DFT results

Crystal	Functional	Result
a-Ti0.33(Si,Ge)0.67/Si0.5Ge0.5 contact sample no. 3 with As_Ge at film site no. 5 (3 Ti + 2 Si coordination)	r²SCAN	volume expansion caused by the dopant -2.81 Å3; residual energy following removal of the dopant impurity 0.00038 eV; absolute residual volume change after dopant removal 0.027 Å3
O-decorated Σ3(112) GB in Mo (interstitial position 1)	PET-MAD (a learned potential)	average segregation energy per defect -2.18 eV; grain boundary energy per unit area -2.27 J m-2; excess volume Vex 0.493 Å
O/Fe(110) at +3% strain	the mean of r²SCAN and BEEF-vdW	O adsorption energy at 1/4 ML coverage -3.45 eV; oxygen adsorption energy for the coverage step from 1/4 to 1/2 ML -2.43 eV; energy of adsorption of additional oxygen from 1/2 up to 1 monolayer coverage -1.47 eV; Φ(1/4 ML) − Φ(clean) 0.58 eV; O–surface stretching frequency at 1/4 ML 461 cm^-1; energy change on swapping the surface and subsurface layers under oxygen 0.00 eV/atom
B jump along Si(0)-Si(2+)-O in model A of the SiO2/Si(001) interface (entry 34, with Si-Si bond length 2.38 Å and Si-O-Si bond angle 142°)	HSE06	E_f (relative to the atom in c-Si) 2.67 eV; final-state energy relative to the initial state of the hop -0.469 eV; migration barrier height ΔEm 0.188 eV
aluminum impurity occupying germanium site 3 in plane 5, surrounded by 3 Ge and 1 Si, at an amorphous Ti0.50(Si,Ge)0.50 contact on Si0.5Ge0.5 (sample 9)	r²SCAN (VASP, relaxed, force limit: 0.01)	segregation energy relative to the bulk -0.276 eV; change in electron Schottky barrier height 0.995 eV; volume expansion caused by the dopant -2.44 Å3
In_i in the a-Ti0.50(Si,Ge)0.50 layer of a contact to Si0.5Ge0.5 (site 3, coordination 4 Ti + 3 Ge + 3 Si, sample 17)	PET-MAD (a learned potential, unrelaxed)	segregation energy relative to the bulk 1.01 eV
O adsorbed on monolayer Pd on Rh(111)	PET-MAD (a learned potential)	O adsorption energy at 1/4 ML coverage -1.85 eV; oxygen adsorption energy for the coverage step from 1/4 to 1/2 ML -1.13 eV; energy of adsorption of additional oxygen from 1/2 up to 1 monolayer coverage 0.302 eV; O–surface stretching frequency at 1/4 ML 478 cm^-1
3-fold supercell of the Σ11(113) iridium boundary with S solute occupying the compressed lattice site	LDA (Quantum ESPRESSO, on a learned potential's structure)	average segregation energy per defect -0.138 eV
P-doped a-Ti0.62(Si,Ge)0.38/Si0.5Ge0.5 interface (sample 1, dopant on Si site 3 in layer 1, coordination 2 Ti + 1 Ge + 2 Si)	r²SCAN (VASP, relaxed, force limit: 0.01)	segregation energy relative to the bulk -1.22 eV; change in electron Schottky barrier height -0.188 eV; volume expansion caused by the dopant -1.87 Å3
C jump along Si(0)-Si(2+)-O in model A of the SiO2/Si(001) interface (entry 38, with Si-Si bond length 2.34 Å and Si-O-Si bond angle 143°)	PET-MAD (a learned potential)	E_f (relative to the atom in c-Si) 0.985 eV; final-state energy relative to the initial state of the hop 3.74 eV
oxygen adlayer on Ag(111)	HSE06 (VASP, free layers: 2, k points: 12, layers: 4)	O adsorption energy at 1/4 ML coverage 0.16 eV; Φ(1/4 ML) − Φ(clean) 1.4 eV
oxygen on Be(0001) at -0.5% strain	PET-MAD (a learned potential)	O adsorption energy at 1/4 ML coverage -4.47 eV; oxygen adsorption energy for the coverage step from 1/4 to 1/2 ML -4.43 eV; energy of adsorption of additional oxygen from 1/2 up to 1 monolayer coverage -2.78 eV; O–surface stretching frequency at 1/4 ML 486 cm^-1